Calculated properties

Calculations on an O atom (bonded to 3 Al at 1.76 to 1.89 Å; 2.7 Å from the defect's centre; 2.4 Å into the amorphous Al2O3 from the interface) at an O vacancy (charge +2; 2.0 Å into the amorphous Al2O3 from the interface) in a stack of amorphous Al2O3/amorphous InGaZnO4 heterostructure with HSE06 ΔSCF (remark: atoms' shifts narrowly missed their lab check; one small model of the interface; includes a wider rearrangement of the stack; the band offset between the layers probably has the wrong sign) yield an O 1s core-electron binding energy shift (ΔCEBE), zeroed at the interior average of the amorphous InGaZnO4 film without the defect of 0.47 eV.
With r2SCAN ΔSCF, we obtain for an O atom (of a hydroxyl; neighbours Ga at 1.86 Å (which has 4 O), Zn at 1.92 Å (4 O); H at 0.982 Å; 0.98 Å from the defect) at interstitial H (charge +1; as a hydroxyl; nearest metals Ga at 2.4 Å, Zn at 2.4 Å, In at 3.1 Å, Ga at 3.3 Å and Ga at 3.3 Å) in amorphous InGaZnO4 of low density (5.24 g/cm³) (remark: a learned potential made the glass; without the cell's charged background, about 0.2 eV higher per unit of positive charge) a XPS chemical shift ΔEb of the O 1s level relative to its mean in the defect-free film of 1.60 eV.
With LAK ΔSCF on r2SCAN geometries, we obtain for an O atom (neighbours Zn at 1.88 Å (which has 3 O), Zn at 1.95 Å (4 O), Zn at 1.99 Å (4 O), Zn at 2.00 Å (4 O); 3.8 Å from the defect) at an O vacancy holding one H (charge -1; as H on metal; the missing O was bonded to 3 In and 1 Zn; nearest metals In at 1.7 Å, Zn at 2.0 Å, Zn at 2.2 Å, Zn at 2.7 Å and Zn at 3.0 Å) in amorphous In-Zn oxide (In:Zn = 1:3) (remark: not checked against measurements; a learned potential made the glass; it may ionize in a larger cell; metals trap two of the electrons, and in HSE06 such forms are almost never as stable as charge +1; without the cell's charged background, about 0.2 eV higher per unit of positive charge) a XPS chemical shift ΔEb of the O 1s level relative to its mean in the defect-free film of 0.74 eV.
Calculations on an O atom (bonded to 2 Si at 1.62 to 1.64 Å with an angle of 142°; 3.5 Å from the defect's centre; 1.4 Å into the amorphous SiO2 from the interface) at a Si dangling bond (backed by three Si, a model of the Pb1 centre) (charge +1; 1.4 Å into the Si from the interface) in a stack of SiO2/Si(001) (model 2) with PBEsol ΔSCF on HSE06 geometries (remark: atoms' shifts narrowly missed their lab check; one small model of the interface) yield an EB(O 1s, with defect) − EB(O 1s, same atom without defect) of 0.34 eV, an initial-state term of ΔEB(O 1s) relative to the same atom in the defect-free model of 0.44 eV and a final-state term of ΔEB(O 1s) relative to the same atom in the defect-free model of -0.10 eV.
With PBEsol ΔSCF on HSE06 geometries, we obtain for an O atom (bonded to 2 Hf at 1.88 to 1.98 Å with an angle of 136°; 4.0 Å into the amorphous HfO2 from the SiO2/HfO2 interface nearest the channel's upper face) in a stack of HfO2/SiO2/Si(001) stack with Al doping in the dielectric (remark: atoms' shifts narrowly missed their lab check; one small model of the interface; a final state kept from drawing electrons into an empty level; includes this model's interface dipole) an O 1s core-level shift (CLS) from the average BE inside the amorphous SiO2 covering the channel's upper face of -1.34 eV, an initial-state O 1s CLS vs. the mean line inside a-SiO2 on the upper channel face of 0.01 eV and a final-state contribution to the O 1s core-level shift relative to the mean line inside the amorphous SiO2 on the upper face of the channel of -1.35 eV.
With r2SCAN ΔSCF on HSE06 geometries, we obtain for an O atom (bonded to 2 Si at 1.62 to 1.70 Å with an angle of 165°; 1.7 Å from the defect's centre; 0.1 Å into the Si from the interface) at a Si dangling bond (backed by two Si and one O) (charge -1; 0.3 Å into the Si from the interface) in a stack of HfO2 on (001)-oriented Si (remark: atoms' shifts narrowly missed their lab check; one small model of the interface) an EB(O 1s, with defect) − EB(O 1s, same atom without defect) of -0.88 eV.
Calculations on an O atom (bonded to 1 Si at 1.69 Å and 2 Sn at 2.05 to 2.08 Å; 0.7 Å into the rutile SnO2 from the interface) in a stack of amorphous SiO2 on rutile SnO2(101) with r2SCAN ΔSCF on HSE06 geometries (remark: atoms' shifts narrowly missed their lab check; one small model of the interface) yield a core-level O 1s binding-energy shift (relative to the mean line inside the rutile SnO2) of 1.05 eV.
Calculations on an O atom (bonded to 2 Zr at 2.06 to 2.23 Å and 2 Hf at 2.26 to 2.35 Å; 2.2 Å from the defect's centre; 2.4 Å into the orthorhombic Hf0.5Zr0.5O2 from the interface) at an O vacancy (charge +1; spin moment 1 μB; 3.0 Å into the orthorhombic Hf0.5Zr0.5O2 from the interface) in a stack of layer of (100)-oriented o-Hf0.5Zr0.5O2 with an amorphous SiO2 underlayer with HSE06 ΔSCF (remark: atoms' shifts narrowly missed their lab check; one small model of the interface; the alloy is an ordered stand-in; the mean of any spin-split line) yield a core-level O 1s binding-energy shift (relative to the mean line inside the orthorhombic Hf0.5Zr0.5O2 without the defect) of 0.40 eV.